DFT results

r2SCAN+rVV10 predicts that amorphous As8Te60S32 (remark: a learned potential made the glass) has an isochoric specific heat capacity from harmonic phonons at 100 K of 0.198 J/g·K, an isochoric specific heat capacity from harmonic phonons at 150 K of 0.227 J/g·K, an isochoric specific heat capacity from harmonic phonons at 200 K of 0.242 J/g·K, an isochoric specific heat capacity from harmonic phonons at 250 K of 0.250 J/g·K, an isochoric specific heat capacity from harmonic phonons at 300 K of 0.256 J/g·K and an isochoric specific heat capacity from harmonic phonons at 400 K of 0.261 J/g·K.